Calculated properties

CaCuRhO₄(101) surface (space group Imma), top layer a half-occupied layer of Cu, then Ca | DFT (r2SCAN) | surface energy per unit area 1.03 J/m2
BaMg₂Bi₂(0001) surface (space group P-3m1), top layer a half-occupied layer of Ba, then Bi | r2SCAN+rVV10 (remark: The ionisation energy lies outside the usual range, so it may be wrong) | energy of the lowest unoccupied surface state below the CBM 0.49 eV | mean of the two principal surface stresses (tension positive) -0.1 N/m
Zn₄B₆O₁₃ (space group I-43m), V_B⁰ center, boron-rich environment | DFT (r2SCAN) | E_form 11.18 eV
monoclinic HfO2 (space group P21/c), Ba on Hf's site next to Lu on Hf's site | hybrid DFT (HSE06) (remark: the host may rearrange around Ba_Hf–Lu_Hf(0); the host may rearrange around Ba_Hf(+1); a lower state of Ba_Hf(+1) may be missing) | binding energy of the complex (positive means attraction) for Fermi level at the host's own trapped hole's level -0.08 eV